gaseous BiH2(iBu) by PBE0-D3(BJ) → Bi-H bond length (central atom to ligand) 1.789 Å, Bi-C bond length (central atom to ligand) 2.279 Å, IAO partial charge of the central Bi atom 0.38 e, atoms-in-molecules (AIM) charge of the central Bi atom 0.84 e